Computed values

MgCd2ZnTe4 [R3m], R3m order with 20% unlike pairs | r2SCAN | mean atomic volume 33.2 Å³ per atom